First-principles data

Tl2Pu2TiS6 (space group C2/m)
functional: r2SCAN+rVV10 shifted to the HSE06 gap
refractive index n for 589 nm light polarised nearly normal to the b–c plane: 2.82
refractive index at 589 nm at 7° to the c axis: 2.97
real part of the refractive index for E ∥ b at 589 nm: 3.52

La4AgAuN (space group Cmcm)
functional: r2SCAN
calculated Eg^SOC: 0.00 eV

Tm10S19 (space group P42/n, no. 86)
functional: HSE06
remark: 4f levels left out
calculated energy band gap: 1.23 eV

Pd8SnP2 (space group C2/m, no. 12)
functional: r2SCAN
formation enthalpy: -0.52 eV per atom

D019 WIr3
functional: r2SCAN
unscreened free-electron (Drude) plasma energy: 5.07 eV
opaque-surface solar absorptance α_sol: 40 %
T_vis of a 10 nm film: 12 %
width of the hyperbolic frequency range: 0.00 eV
average imaginary part of the interband relative permittivity (800–2500 nm): 37

Hf2Cu3Ag (space group P4mm, no. 99)
functional: r2SCAN
spin contribution to the total magnetic moment with SOC: 0.17 μB per formula unit

BaNdFe2O5 (space group Pmma, no. 51)
functional: r2SCAN+U
m*h,a: 4.3 m₀

EuSiF6 (space group R-3m, no. 166)
functional: r2SCAN
Eu 5d orbital occupancy per atom: 0.5
mean energy of the filled europium 5d states measured from the valence band edge: -8.95 eV
Eu 4f orbital occupancy per atom: 7.0
mean energy of the filled europium 4f states measured from the valence band edge: -0.06 eV
Si 3p orbital occupancy per atom: 0.6
mean energy of the filled silicon 3p states measured from the valence band edge: -10.62 eV

La5Pt6 (space group Cmmm, no. 65)
functional: r2SCAN
L* value: 74
CIELAB red-green coordinate a*: -1
CIELAB yellow-blue coordinate b*: -3
chroma in the CIE L*a*b* colour space: 3

CaTiIr2 (space group P4/mmm, no. 123)
functional: r2SCAN
average imaginary part of the interband relative permittivity (800–2500 nm): 22

MgV2O2(PO4)2 (space group P1, no. 1)
functional: r2SCAN+U
μ_0M_s: 0.14 T

Ac2(CN2)S2 (space group C2/m)
functional: r2SCAN
energy offset between the first and second valence bands: 0.28 eV